MS0 gives a neutral Zn vacancy (site 5 of 6) in MgZn$_{3}$S$_{4}$ (space group P3m1) (cell size N$_{atoms}$ = 48) a largest on-site spin moment of 0.271 Bohr magnetons. DFT-HSE06 predicts that HfTiN (space group C2/m) (remark: doubtful: it includes the strain energy of another functional's geometry) has an E$_{f}$ of -1.32 eV per atom. EAM (force field) gives the Co$_{2}$PtNiCu$_{4}$(11$\bar{2}$0) surface (space group P3m1) (slab thickness = 6.4 Å) a surface energy of 2.06 J/m^2. MACE-MPA-0 (machine-learned potential) predicts that In$_{6}$HgTe$_{4}$ (space group P$\bar{1}$) has a Voigt–Reuss–Hill shear modulus of 7.63 GPa, a VRH Young's modulus of 20.72 GPa, a ν (Hill average) of 0.358, a polycrystalline P-wave velocity of 2.312 km/s, an isotropic aggregate V$_{S}$ of 1.088 km/s and an elastic Debye temperature θ$_{D}$ of 113.9 K. mBEEF predicts that ZrTiMo$_{2}$Ge$_{2}$ (space group Pmn2$_{1}$) (remark: doubtful: it includes the strain energy of another functional's geometry) has an E$_{f}$ of -0.57 eV per atom. optB88-vdW gives the (110) surface of rock-salt GaN (space group Fm-3m) (10.5 Å film) a workfunction of 4.88 eV. Experimentally, GaN (P63mc) has a work function of 4.1 eV. r²SCAN+D3(BJ) gives P substituting for Se (site 1 of 4) in 6R-tantalum diselenide (substituted fraction x = 1/16) an a-axis length of 3.465 Å, a length of lattice vector c of 37.62 Å, an avg. dopant–NN distance (3 neighbors) of 2.438 Å and a change in average atomic volume of -0.645 %. DFT-PBEsol gives Ba$_{5}$V$_{5}$O$_{14}$ (space group P$\bar{3}$m1) an average DOS within approximately ±0.4 eV of the Fermi level of 0.385 states/eV per atom, a spin polarization P close to the Fermi level of 51.81 % and a largest on-site spin moment of 1.379 Bohr magnetons. DFT-r2SCAN predicts that a neutral Ga vacancy (site 7 of 7) in Ga$_{7}$P$_{3}$Sb$_{4}$ (space group Cm) (cell size N$_{atoms}$ = 42) has an average outward relaxation of the first-neighbor shell around the defect of -0.360 Å and a max. displacement of host atoms of 0.380 Å. SCAN+rVV10 gives a neutral Mo-on-Ta antisite in TaWMo5 (space group I4mm) (35-atom cell) an average DOS within approximately ±0.4 eV of the Fermi level of 0.479 states/eV per atom. HSEsol gives the (100) surface of Bi2Se3 (space group P21/m) (21.7 Å film) an ionisation energy of 6.08 eV. DFT-HSE06 gives the Ti$_{2}$V$_{2}$W$_{3}$(10$\bar{1}$1) surface (space group R$\bar{3}$m) (slab thickness = 3.7 Å) a workfunction of 3.58 eV. DFT-HSE06 gives Pb substituting for Ge (next to 6 Te) in Sn$_{2}$Ge$_{4}$SeTe$_{5}$ (space group Pm) (substituted fraction x = 1/8) a computed largest energy gap near the Fermi level of 0.448 eV and a computed energy gap between occupied and unoccupied states of 0.448 eV. PBEsol+DMFT gives VZrCN (space group R-3m) a largest screened d-shell local moment in the paramagnetic phase of 0.295 Bohr magnetons and an instantaneous d-shell moment (maximum over sites) of 1.785 Bohr magnetons. PBEsol+DMFT gives Mo substituting for Si (site 5 of 5) in 15R-SiC (space group R3m) (5% Mo) a largest screened d-shell local moment in the paramagnetic phase of 1.561 Bohr magnetons and an instantaneous d-shell moment (maximum over sites) of 2.173 Bohr magnetons. PET-OMat-S (machine-learned potential) gives Co$_{5}$Pt$_{3}$Ni$_{6}$ (space group P3m1) a Voigt–Reuss–Hill shear modulus of 85.41 GPa, a VRH Young's modulus of 225.0 GPa, a C$_{11}$ of 352.5 GPa, a C$_{12}$ of 153.2 GPa, a C$_{13}$ of 123.2 GPa and a C$_{33}$ of 343.2 GPa. PET-OMat-S (machine-learned potential) gives Mg$_{3}$PdZn (space group C2/m) a lowest zone-center optical phonon frequency (negative if imaginary) of 36.57 cm^-1. DFT-HSE06 gives the (100) surface of Sc2AgGa2 (space group P4/mbm) (6.7 Å film) a workfunction of 3.54 eV. DFT-HSE06 predicts that Li substituting for Hg in CdHgTe2 (space group P3121) (1 in 9) has a computed largest energy gap near the Fermi level of 1.239 eV and a computed energy gap between occupied and unoccupied states of 0.000 eV. DFT-HSE06 predicts that As substituting for Al in Fe$_{2}$Al$_{3}$Si (space group Fd$\bar{3}$m) (substituted fraction x = 1/12) has a substitution energy of 0.83 eV. DFT-r2SCAN predicts that Ir substituting for Pt (6-fold site) in LaPt$_{4}$Ni (space group P$\bar{3}$1m) (substituted fraction x = 1/24) has a substitution energy of 0.97 eV. DFT-HSE06 gives a neutral Mo antisite on the Te site (site 5 of 6) in WMo$_{3}$Se$_{2}$Te$_{6}$ (space group Cm) (24-site supercell, all Δμ = 0 relative to the elemental phases) (remark: doubtful: it includes the strain energy of another functional's geometry) an E$_{f}$ of 4.55 eV. DFT-PBEsol predicts that F substituting for S (site 3 of 3) in enargite-type Cu$_{3}$SbS$_{4}$ (substituted fraction x = 1/16) has a substitution energy of -1.82 eV. DFT-r2SCAN gives MnFe$_{2}$Pt$_{8}$ (space group C2/m) a computed electronic band gap of 0.00 eV.